r2SCAN gives LuGeSe$_{3}$ (P$\bar{3}$1m) an ε$_{elec}$ from r2SCAN of 6.86.
r2SCAN gives La$_{2}$Mg (1 1 0) (I4/mmm) a workfunction of 3.08 eV.
r2SCAN+rVV10 predicts that Cs$_{2}$SnTe$_{4}$ (2 2 $\bar{1}$) (C2) (remark: perhaps lowered by a distortion) has a surface energy of 0.24 J m⁻².
r2SCAN gives ScRh$_{3}$Ga$_{2}$ (1 3 1) (Cmmm) a surface energy of 1.60 J m⁻².
rev-vdW-DF2 predicts that Mg$_{2}$Ir (I4/mmm) has a mass density of 8.04 g/cm³, an energy above the convex hull of competing phases of 23 meV/atom and a DOS at E$_{F}$ of 0.31 per eV per atom.
r2SCAN predicts that Zr$_{2}$BeB$_{3}$ (P6/mmm) has a G-modulus of 203 GPa and a Young's modulus (Y) of 459 GPa.
isotropic Eliashberg theory in r2SCAN gives Mg$_{3}$MoB$_{8}$ (P6/mmm) an isotropic Migdal–Eliashberg critical temperature of 5.9 K.
r2SCAN gives ordered Mg$_{2.5}$Zn$_{0.5}$Sb$_{2}$ (P3m1) a net spin moment of 0.00 μB per atom.
r2SCAN gives Ca$_{5}$YPbCBiO (1 0 0) (Pmmm) a surface energy of 0.96 J m⁻².
r2SCAN+rVV10 predicts that Cd$_{3}$In$_{4}$Al (I4/mmm) has a mean atomic volume of 22.9 Å³/atom.
r2SCAN with independent particles and HSE06's gap predicts that LiMgAuAl$_{2}$O$_{5}$ (P2$_{1}$/m) has a polarization anisotropy of the absorption onset of 1.14 eV, an electronic contribution to the relative permittivity at the independent-particle level of 4.69, a theoretical maximum solar cell efficiency for a film 500 nm thick of 3.5 % and a linear absorption coefficient at a wavelength of 589 nm of 0.00 per μm.
r2SCAN gives SrCa2Co3N3 (Pmmm) a mean atomic volume of 15.6 Å³/atom.
r2SCAN+rVV10 gives Zr3BeAlC4 (R3m) a 633 nm reflectivity contrast between light polarizations of 28 points.
PBEsol predicts that Ca2YN2 (P-3m1) has a resistivity ρ at 300 K of 9.6 μΩ-cm.
r2SCAN gives Au$_{3}$TiTa$_{3}$O$_{11}$ (R$\bar{3}$c) a calculated bandgap of 1.05 eV.
HSE06 gives YSbO4 (C2/c) a calculated direct band gap of 4.24 eV.
r2SCAN predicts that Fe$_{5}$Co$_{2}$Ni (P4/mmm) has a mean atomic volume of 11.5 Å³/atom.
r2SCAN gives Li4B3C5 (Pmm2) a mean atomic volume of 7.3 Å³/atom.
r2SCAN gives Ca$_{2}$Cu$_{9}$Au (Cmmm) a mass density of 7.69 g/cm³, an energy above the convex hull of competing phases of 28 meV/atom, an E$_{coh}$ of 3.72 eV per atom and a DOS at E$_{F}$ of 0.36 per eV per atom.
r2SCAN+rVV10 predicts that ordered Cd$_{0.5}$Zn$_{0.5}$Sb$_{2}$ (P4$_{1}$) has a formation energy per atom of -0.03 eV per atom.
r2SCAN predicts that Ca4Ir6O19 (I23) (wavelength: 633, thickness: 10) has a ⟨ε$_{2}$^inter⟩ (λ = 800–2500 nm) of 21.2.
r2SCANh predicts that Lu$_{2}$Cu$_{6}$ScIn$_{3}$O$_{12}$ (P$\bar{3}$1m) has a calculated E$_{gap}$ with SO coupling of 1.79 eV, a mass density of 6.63 g/cm³ and an energy above the convex hull of competing phases of 13 meV/atom.
strained cells' stresses (r2SCAN) gives marcasite RuP$_{2}$ a longitudinal modulus M passed to AMSET of 404 GPa.
r2SCAN predicts that YNb3O6 (P63/mcm) has a net spin moment of 0.00 μB per atom.